DFT results

formula & symmetry & system & method & result \\
\hline
Fe4Co8Ga3Ge & R-3m & - & r²SCAN + spin-orbit coupling & magnetic anisotropy constant -0.058 MJ/m³; magnetic anisotropy energy -0.0056 meV per magnetic atom \\
La3IrAl3Ge2 & P-62m & 193Ir Mössbauer spectroscopy & r²SCAN & quadrupole splitting (Ir) 0.13 mm/s; field gradient Vzz (Ir) 0.83 ×10²¹ V/m²; field gradient's asymmetry (Ir) 0.00 \\
6H-perovskite Ba3BiIr2O9 & - & - & r²SCAN & quadrupole coupling size (Ir) 606 MHz; highest NQR line (Ir) 323 MHz \\
ZnAlON & Pmc2_1 & fluorine-on-oxygen substitution, in equilibrium with the host's decomposition products & r²SCAN with HSE06 band edges & formation energy with Fermi level at valence band top (charge +1) -1.11 eV \\
hollandite-type KCr4O8 & - & - & HSE06 & sizes of the largest moments within atomic spheres (Cr) 2.27 μB; sizes of the largest moments within atomic spheres (O) 0.30 μB \\
Zn4B6O12Se & I-43m & 300 K & r²SCAN & lattice thermal conductivity in 100 nm grains 6.5 W/(m K) \\
NaAg2AuCl8 & P2/m & - & r²SCAN+rVV10 & field gradient Vzz (Ag) -4.24 ×10²¹ V/m²; field gradient's asymmetry (Ag) 0.76 \\
Ca5Al2Sn & I4/mcm & - & r²SCAN & net moment 0.0 μB/atom \\